Computed values

PBE predicts that ordered Si0.5Ge0.5 (space group P-6m2) has an isotropic shear modulus μ (Hill approximation) of 51.31 GPa, an E_VRH of 125.1 GPa, an elastic stiffness constant C11 of 148.2 GPa, an elastic stiffness constant C12 of 47.13 GPa, an elastic stiffness constant C13 of 25.49 GPa and an elastic stiffness constant C33 of 175.1 GPa.
PBEsol predicts that Ge6SSe3Te2 (space group Cm) has a unit-cell edge length a of 7.135 Å, a b lattice parameter of 3.984 Å, a unit-cell edge length c of 19.43 Å, a density of 5.776 g cm⁻³, an average nearest-neighbor distance ⟨d_NN⟩ of 2.652 Å and a β (conventional cell) of 91.19 degrees.